Calculated properties

We ran DFT-r2SCAN on orthorhombic PdGeS (#29) and found that its electronic permittivity is 21.54.
We ran DFT-PBEsol on LiCdInS2 (R3m) and found that its electronic permittivity is 7.26, its lowest optical vibration at Γ is 44 cm⁻¹, its highest vibration at Γ, with the longitudinal shift is 338 cm⁻¹ and its frequency of Li in step with its own copies is 235 cm⁻¹.
We ran DFT-r2SCAN on orthorhombic GaOBr (#59) and found that its electronic permittivity is 3.93.
We ran DFT-r2SCAN on K2BeF4 (Pnma) and found that its electronic permittivity is 1.95.
We ran DFT-r2SCAN on trigonal ordered K₁.₅Li₀.₅SO₄ (#164) and found that its electronic permittivity is 2.34, its lowest optical vibration is 46 cm⁻¹ and its highest vibration at Γ, with the longitudinal shift is 1238 cm⁻¹.
When monoclinic BaMg₃S₄ (#6) is calculated with DFT-r2SCAN, the electronic permittivity is 3.91, the lowest optical vibration at Γ is 39 cm⁻¹, the highest vibration at Γ, with the longitudinal shift is 433 cm⁻¹ and the mean frequency of the polar vibrations is 172 cm⁻¹.
We ran DFT-HSE06 on BiMg2O2(PO4) (Cmcm) and found that its electronic permittivity is 3.17, its lowest optical vibration at Γ is 48 cm⁻¹ and its highest vibration at Γ, with the longitudinal shift is 1177 cm⁻¹.
We ran DFT-r2SCAN on LiBaCl3 (I4/mcm) and found that its electronic permittivity is 3.10, its lowest optical vibration at Γ is -24 cm⁻¹ and its highest vibration at Γ, with the longitudinal shift is 339 cm⁻¹.